Crystal & Space group & Case & Theory & Remark & Conduction-band effective mass [mₑ] \\
\hline
PbZr3O4Cl6 & Fm-3m & at 12 GPa & r2SCAN+rVV10 & - & 0.53 \\
YSc$_2$InN$_4$ & Pmm2 & - & AM05 & - & 0.25 \\
TaNbSe$_2$S$_2$I$_4$ & - & nanosheet & GGA-PBEsol & doubtful & 0.95 \\
ZrHfO$_4$ & P-4m2 & under 3 GPa & GGA-PBE & - & 0.86 \\